Computed values

O_i near the SiO2/Si(001) interface at a biaxial strain of ε = +1.5% (5.1 Å past interface 2 into the amorphous SiO2, for q = 0 bound to 1 O + 1 Si, for q = -2 bound to 2 Si) was studied in HISS (remark: one site in one model; the defect moves or rebonds away from this site; its depth differs with its charge; the same calculation in HSE06 missed its lab check), where its defect level (0/-1) above EV of silicon equals 0.21 eV.
Within TASK, interstitial C near the interface of HfO2/SiO2 on Si(001) (model 2) (0.1 Å into the amorphous SiO2 from interface 3, the second interface of SiO2 with HfO2, bonded to 2 O + 1 Si at charge +2, bonded to 1 Hf + 1 O + 1 Si at charge -1) (remark: one site in one model; includes a wider rearrangement of the stack; not converged with the cell's size; the same calculation in HSE06 missed its lab check) is found to have a defect level (+2/0) above EV of silicon of 0.13 eV.
Within DFT-HSE06, the N_Si point defect near the Si3N4/Si(001) interface (distance from interface 1 into the Si: 4.3 Å) (remark: one site in one model; one charge is only metastable; this method missed its lab check) is found to have a defect level (+1/0) above EV of silicon of 1.17 eV.
Within DFT-r2SCAN, a Si vacancy near the interface of Si4O5N2 on Si(001) (0.6 Å into the Si from interface 2, at a site bonded to 2 O + 2 Si) (remark: one site in one model; one charge is only metastable; includes a wider rearrangement of the stack; the carrier is trapped on other atoms nearby; its rebonding leaves an atom further out short of a bond; the same calculation in HSE06 missed its lab check) is found to have a defect level (+2/+1) above EV of silicon of -0.25 eV.